When a randomly substituted solid solution of CuAl(Te<sub>0.25</sub>S<sub>0.75</sub>)<sub>2</sub> [I-42d, no. 122] is calculated with r2SCAN+rVV10, the mixing energy is 45.4 meV/atom, the interaction parameter is 0.484 eV per shared site, the density is 4.17 g/cm³ and the volume above Vegard's law is -0.2 %.

When the (100) surface of Ca2PO3N [Pnma] (ending in O over Ca) is calculated with r2SCAN, the surface energy is 1.27 J/m².

We ran r2SCAN on a neutral O monovacancy (V<sub>O</sub>) in orthorhombic Bi<sub>2</sub>WO<sub>6</sub> [Pca2<sub>1</sub>, no. 29] (Wyckoff position 4a at (0.24, 0.5, 0.78), O-rich limit) and found that its formation energy is 3.85 eV.

We ran r2SCAN with HSE06 band edges on substitutional F on the O site (F<sub>O</sub>) in rhombohedral In<sub>6</sub>MoO<sub>12</sub> [R-3, no. 148] (at (0.02, 0.18, 0.88), Wyckoff 18f, defect E<sub>form</sub> minimized over allowed chemical potentials) (remark: further charges may be stable) and found that its formation energy with Fermi level in mid gap is -1.35 eV.